DFT results

ZrSiC2 (space group No. 156)
functional: PET-MAD-S 1.6 (machine-learned potential)
formation enthalpy: -0.14 eV per atom

Mg2CdPAs (space group P3m1)
functional: PET-OMAD-S (machine-learned potential)
bulk modulus K: 60 GPa

SrCdVO4 (space group No. 107)
functional: DFT-PBE
formation enthalpy: -2.10 eV per atom

ScCrH2 (space group No. 47), uniaxial strain ε = +1% along [001]
functional: DFT-PBEsol
maximum first-shell bond length around hydrogen: 1.983 Å
avg. transverse strain ε_T: -0.314 %

ordered TaAs0.5P0.5 (space group No. 44), (001) biaxial strain, ε = +1%
functional: DFT-PBE
maximum first-shell bond length around phosphorus: 2.584 Å
lattice strain Δd/d_0 of the (001) planes: -0.932 %

AgAl3 (space group C2/m), started as P-1
functional: EAM (force field)
volume per atom: 16.7 Å³/atom

Mg6ZnS7 (space group No. 166)
functional: DFT-PBEsol
theoretical smallest direct gap: 2.151 eV

LaRh3Si2 (space group No. 191)
functional: PET-MAD-S 1.6 (machine-learned potential)
formation enthalpy: -1.08 eV per atom

ordered Hf0.75Zr0.25N (space group No. 65)
functional: DFT-PBE
DOS near E_F (about ±0.2 eV): 0.319 states/eV per atom

La3Pt3Sb4 (space group I-43d)
functional: PBEsol+SOC
DOS near E_F (about ±0.4 eV): 0.787 states/eV per atom

Li5TaO5 (space group No. 12), uniaxial strain ε = +1.5% along [100]
functional: vdW-DF-cx
E_strain: 1.011 meV per atom
axial stress under uniaxial loading (tensile positive): 2.150 GPa

LaYAl2O6 (space group No. 121), uniaxial strain ε = +1.6% along [100]
functional: HSE06@PBE
theoretical smallest direct gap: 5.497 eV